CN7Ti7V (R3m), As_N (site 5 of 7), 4.76% As | HISS | DOS near EF (about ±0.4 eV) 0.313 states/eV per atom
AlCTi2 MAX phase, Ag_Al, 1 in 8 | PBEsol | DOS near EF (about ±0.4 eV) 0.494 states/eV per atom
AlMg6O8 (Fm-3m), v_O^{0} (6-fold site), 60-atom cell | MS-B86bl | DOS near EF (about ±0.4 eV) 0.512 states/eV per atom
MgRu2Sc3 (P4/mmm) | HSE06 | DOS near EF (about ±0.4 eV) 0.450 states/eV per atom
Mo8Ta3W (P1), v_Mo^{0} (site 7 of 8), 24-atom cell | HSE06 | DOS near EF (about ±0.4 eV) 0.500 states/eV per atom
Ag2CaSr2 (P4/mbm), Y_Sr, 1 in 12 | r²SCAN | DOS near EF (about ±0.4 eV) 0.686 states/eV per atom
Ni3Pt (I4/mmm), v_Ni^{0} (site 3 of 3), 32-atom cell | PBEsol | DOS near EF (about ±0.4 eV) 1.472 states/eV per atom | spin polarization near EF -52.33 % | total spin magnetic moment of the cell 19.14 μB | maximum site-projected spin moment 0.868 μB
AuMn3N (Pm-3m) | PBEsol (remark: not the ground state) | DOS near EF (about ±0.4 eV) 0.744 states/eV per atom | spin polarization near EF -10.66 % | maximum site-projected spin moment 2.883 μB